First-principles data

When a neutral N interstitial in HfZr3V2N6 (P-1) (24-atom cell) is calculated with HSE06, the DOS within ~0.4 eV of E_F is 0.204 states/eV per atom.